[GGA-PBEsol] Ir (space group Fm-3m, cubic), impurity-diffusion jump of one molybdenum atom into a neighboring iridium vacancy, 2.72 Å jump with fractional vector 0, 0.5, 0.5 (remark: not checked against measurements; not relaxed in its magnetic state): activation barrier for the jump = 2.94 eV
[GGA-PBEsol] Ru (space group P63/mmc, hexagonal), impurity-diffusion jump of one rhodium atom into a neighboring ruthenium vacancy, 2.64 Å jump with fractional vector 0.33, 0.67, 0.5 (remark: not checked against measurements): activation barrier for the jump = 2.39 eV